Calculated properties

1. clean m-HfO2(-111), surface Hf atom (bonded to 6 O, and to O of the adsorbate; 1.3 Å below the adsorbate-free surface's top heavy atom; one of 2 alike) beside intact adsorbed Si(OEt)4, adsorbate coverage of 0.76 per nm²: PBEsol ΔSCF on r²SCAN+rVV10 geometries (remark: its lab check passed, but had no case like this; less sure for a transition metal in a compound) ΔBE(Hf 4f7/2) vs. the substrate peak 0.19 eV